| Formula | System | Functional | Remark | Result |
|---|---|---|---|---|
| perovskite BaZrO3 with 2 Nd for Ba and 1 Ba vacancy in 8 formula units | lowest arrangement found, stress-free, space group Pmm2, pseudocubic axes a ≤ b ≤ c | PBEsol | the same calculation in PBEsol on the r2SCAN+rVV10 structure missed its lab check | optical dielectric constant along the a axis 4.82; ε^∞_bb 4.91; ε∞ along c 4.90 |
| In-Ga-O in the amorphous phase (In:Ga at. ratio 1:1) | In atom (neighbours O at 2.11, 2.15, 2.17, 2.28 and 2.31 Å; H at 1.77 Å; nearest metal Ga at 3.04 Å; 1.77 Å from the defect) at interstitial H (charge -1; as H on metal; nearest metals In at 1.8 Å, In at 2.1 Å, Ga at 2.7 Å, In at 3.2 Å and Ga at 3.4 Å) | LAK ΔSCF on r2SCAN geometries | not checked against measurements; a learned potential made the glass; usually not the lowest form at this charge; includes a lasting rearrangement of the glass; without the cell's charged background, about 0.2 eV higher per unit of positive charge | EB(In 3d) − ⟨EB(In 3d, defect-free film)⟩ -0.43 eV |
| reaction Ge(GeH₃)(OH)F-GeH₃ + OH⁻ (Ge-Ge cleavage, aqueous, Ge cluster model) | 3 further explicit waters, etchant at 1 mol/L, associative path | LC-ωPBE-D3(BJ)/SMD//B3LYP-D4 | this method missed its lab check | relative Gibbs energy of the pre-reactive complex (25 °C, separated reactants as zero) 5.7 kJ/mol; relative Gibbs energy of TS1 (Ge-O bond forming and H transfer, 25 °C, separated reactants taken as zero) 28.3 kJ/mol; free-energy difference at 25 °C (first intermediate, an adduct, minus separated reactants) -7.5 kJ/mol; Gibbs free energy of TS2 (Ge–Ge bond cleavage) relative to the separated reactants at 25 °C 69.4 kJ/mol; free energy of intermediate 2, with the bond cleaved and a new group on the centre, relative to the isolated reactants at 25 °C 62.3 kJ/mol; Gibbs free energy change at 25 °C from the isolated reactants to the third transition state (transfer of hydrogen) 77.5 kJ/mol |
| the reaction Pt(CH3)2(CO)2* + O* → Pt(CH3)2(CO)* + CO2* on Pt(111) | - | r2SCAN+rVV10//rev-vdW-DF2 | this method puts whole depositions too far uphill | reaction energy with each species adsorbed separately -0.21 eV |
| diamond (carbon) | substitutional tungsten atom, charge +2, W relaxed off the site, no free-carrier scattering, 1e20 defects/cm³ | HSE06 (partly with r2SCAN force constants) + T-matrix and Boltzmann transport | the same calculation in r2SCAN missed its lab check on dopants that give free carriers; from a small supercell, whose images affect the defect strongly | mean phonon-defect scattering rate at 4 THz (force-constant perturbation only) 0.38 ns⁻¹; mean phonon-defect scattering rate at 6 THz (force-constant perturbation only) 2.0 ns⁻¹; mean phonon-defect scattering rate at 8 THz (force-constant perturbation only) 6.5 ns⁻¹; mean phonon-defect scattering rate at 12 THz (force-constant perturbation only) 45 ns⁻¹; mean phonon-defect scattering rate at 16 THz (force-constant perturbation only) 190 ns⁻¹; mean phonon-defect scattering rate at 24 THz (force-constant perturbation only) 170 ns⁻¹ |
| YAG (YAG) | iridium at the yttrium position | r2SCAN with HSE06 band edges | spin-orbit coupling matters here, and is left out; less sure for a partly filled d or f shell; the host's gap may be too narrow | (+2/+1) level relative to the valence band maximum 1.63 eV; (+2/+1) level's depth below the conduction band minimum 4.62 eV; (+1/0) level relative to the valence band maximum 2.84 eV; (+1/0) level's depth below the conduction band minimum 3.41 eV; (0/-1) level relative to the valence band maximum 3.79 eV; (0/-1) level's depth below the conduction band minimum 2.46 eV |
| In-Zn-O in the amorphous phase (In:Zn at. ratio 2:1) | O atom (bonded to 3 In and 1 Zn; 3.19 Å from the defect) at interstitial H (charge -1; as a hydroxyl; nearest metals Zn at 2.1 Å, Zn at 2.4 Å, In at 2.7 Å, In at 2.8 Å and In at 2.9 Å) | r²SCAN | such values missed their lab check; a learned potential made the glass; it may ionize in a larger cell; metals trap two of the electrons, and in HSE06 such forms are almost never as stable as charge +1 | ¹⁷O NMR quadrupolar coupling parameter C_Q -2.42 MHz; EFG tensor asymmetry 0.36 |
| In-Ga-O in the amorphous phase (In:Ga at. ratio 1:5) | O atom (bonded to 3 Ga; 3.16 Å from the defect) at an O vacancy (charge 0; the missing O was bonded to 3 Ga; nearest metals Ga at 1.5 Å, Ga at 1.5 Å, Ga at 3.4 Å, Ga at 3.7 Å and Ga at 3.7 Å) | HSE06 on r2SCAN geometries | such values missed their lab check; a learned potential made the glass; includes a lasting rearrangement of the glass | ¹⁷O NMR quadrupolar coupling parameter C_Q 6.79 MHz |
| freestanding ZrO₂ membrane with (001) faces and 6 cation layers, derived from the polar oIII polymorph (Pca2_1) | polar axis c, 1×2 cell, with 2 × (OH⁻ added on the positive face and H⁺ added on the negative face), doped with 1 Sn for Zr per 53 Å² cell, dopants in the outermost cation layer at the polarization's negative face | one-shot HSE06 on r2SCAN+rVV10 orbitals and geometries | not checked against measurements | solution energy (taking up rutile SnO2 and giving off monoclinic ZrO2) 0.237 eV per Sn |
| bare β-Ga2O3(010) | surface Ga atom (bonded to 2 O, and to 2 F of the adsorbate; 0.2 Å below the adsorbate-free surface's top heavy atom) beside reacted NF3 (split into NO (with O from the slab, with no bond to the surface) and 3 × F (on Ga)), coverage 0.73 per nm² | r2SCAN ΔSCF on r2SCAN+rVV10 geometries | its lab check passed, but had no case like this; the surface is metastable, as it has a lower form; other products may be lower | XPS chemical shift of Ga 2p3/2 from the substrate component 1.28 eV; initial-state Ga 2p3/2 chemical shift referenced to the substrate signal 0.93 eV; relaxation contribution to the Ga 2p3/2 chemical shift with respect to the substrate peak 0.35 eV |
| (101) face of alpha-cristobalite SiO₂ carrying 4.9 hydroxyls per square nanometre as single silanols | O atom (in C4H12NO3Si; bonded to O and Si) of the adsorbed product of the step O-SiMe2(NMe2)* + O3 → O-SiMe(NMe2)(OOOMe)* (earlier: SiMe2(NMe2)2 binds at O-H and loses NMe2 as HNMe2), coverage 0.61 per nm² | r2SCAN on r2SCAN+rVV10 geometries | the product may have lower forms | initial-state Bader charge of O (no core hole) -0.86 e |
| transition state of the gas-phase ligand exchange Co(Me-amd)2 + Al(CH3)3 → Co(Me-amd)(CH3) + Al(Me-amd)(CH3)2 | quartet path, step 1 of 2; Me-amd: N,N'-dimethylacetamidinate | ωB97X-D3(BJ) | - | Co-N internuclear distance for the bond broken in going from reactants to products 2.05 Å; Mayer bond order of the reaction's scissile Co–N bond 0.69; Al-C internuclear distance for the bond broken in going from reactants to products 2.00 Å; Mayer bond order of the reaction's scissile Al–C bond 0.95; cobalt–carbon distance for the bond that the reaction forms 2.73 Å; Co-C MBO (bond formed on reaction) 0.11 |
| V_O near the Al₂O₃/Al₀.₂₅Ga₀.₇₅N(0001) interface | 2.9 Å into the amorphous Al2O3 from interface 2, the N face, (000-1), of Al0.25Ga0.75N against Al2O3, total charge +1, reaction: H in the O vacancy → the vacancy + H on a nearby anion | HISS + transition-state theory with a kT/h prefactor | one path at one site in one model; not checked against measurements | log10(kf/s⁻¹) with zero-point energy correction at 125 °C -19.4; log10(kf/s⁻¹) with zero-point energy correction at 400 °C -6.0; log10 of the ZPE-corrected reverse rate constant in s⁻¹ at 125 °C 7.1; log10 of the ZPE-corrected reverse rate constant in s⁻¹ at 400 °C 9.7 |
| Si0.5Ge0.5(100), with OH on each dimer's Si and H on its Ge, on alternate sides of the row | reacted CO (inserted into a surface Ge-Si bond), coverage 0.82 per nm² | r2SCAN on r2SCAN+rVV10 geometries | one random arrangement of the alloy; other products may be lower | vacuum level with the adsorbate relative to that of the adsorbate-free surface 0.24 eV |
| the aqueous cleavage of the Ge-O bond of Ge(GeH3)3-OH (a cluster model of germanium) by OH⁻ | 3 further explicit waters, etchant at 1 mol/L, associative path | ωB97M-V/SMD//B3LYP-D4 | this method missed its lab check | relative Gibbs energy of the pre-reactive complex (25 °C, separated reactants as zero) 14.6 kJ/mol; Gibbs energy of the addition intermediate at 25 °C measured from the isolated reactants 32.4 kJ/mol; Gibbs free energy of TS2 (Ge–O bond cleavage with H transfer) relative to the separated reactants at 25 °C 33.9 kJ/mol; Gibbs free energy change from the separated reactants to the product complex at 25 °C 12.9 kJ/mol |
| In-Ga-Zn oxide (amorphous, 10:1:1 metal atomic ratio) | In atom (bonded to 6 O; 3.80 Å from the defect) at an O vacancy holding one H (charge +1; as H on metal; the missing O was bonded to 4 In; nearest metals In at 2.1 Å, In at 2.1 Å, In at 2.5 Å, In at 2.9 Å and Zn at 3.7 Å) | r²SCAN | such values missed their lab check, which had only other elements; a learned potential made the glass | indium-115 quadrupolar coupling C_Q 239 MHz; EFG tensor asymmetry 0.50 |